crystal & case & theory & remark & ionisation potential shift relative to the clean slab (measured from the bulk valence band maximum, averaged over the two faces) [eV] \\
\hline
free-standing Hf0.5Zr0.5O2 slab (parent phase: polar orthorhombic Pca21, orientation: (100), cation layers: 6) & polarization along c, alternating Hf and Zr planes, 2 O replaced by NH per 26 Å² cell on each surface & one-shot HSE06 on r2SCAN+rVV10 orbitals and geometries & not checked against measurements; sensitive to the arrangement of H & -1.99 \\
(11-20)-cut slab of B4 (wurtzite, P63mc) ZnO with 10 cationic layers and vacuum on both sides & each surface carrying 1 added HCl per 29 Å² & one-shot HSE06 on r2SCAN+rVV10 orbitals and geometries & not checked against measurements; sensitive to the arrangement of H & 0.91 \\